Simulation summary

r2SCAN+rVV10 run on CdV₂O₆ [Cm] finished: ΔE_f = -2.28 eV/atom
r2SCAN+D4 run on As₃F₁₃ [P1] finished: ΔE_f = -2.24 eV/atom
r2SCAN run on Cs2CrI4 [P4/mmm] finished: site magnetic moment (max.) = 3.70 Bohr magnetons, saturation magnetisation μ_0M_s = 0.00 T, FM stabilisation energy against the most favourable competing order = -4 meV per magnetic atom
r2SCAN run on InMo₃S₃ [P6₃/m] finished: crystallographic density D_x = 5.69 g/cm^3, ΔE vs. competing phases = 27 meV atom⁻¹, E_coh per atom = 4.63 eV/atom